Q: What does ωB97M-V//ωB97X-D3(BJ) give for the gas-phase dissociation MoMeCl5 → MoMeCl4 + Cl (remark: not checked against measurements)?
A: The bond strength (BDE, 0 K) is 1.08 eV.

Task: estimate the B2GP-PLYP-D3(BJ)//ωB97X-D3(BJ) result for the unimolecular decomposition of WF4(g) to WF3(g) and F(g) (remark: not checked against measurements; a ground state's spin is unsure).
Answer: bond strength (BDE, 0 K) 5.47 eV